Simulation summary

fluorinated monoclinic ZrO2(-111) surface at a F coverage of 18.0 nm⁻², ligand transfer F* + AlH(CH3)2 → H* + AlF(CH3)2, which hands H to a top Zr atom (originally bonded to 5 F and 3 O), A = 1.33 nm² per surface cell by r2SCAN+rVV10 (remark: the product has a lower form; the starting site has a lower form; the surface is metastable, as it has a lower form) => r(H–Zr) for the newly formed bond, product 2.06 Å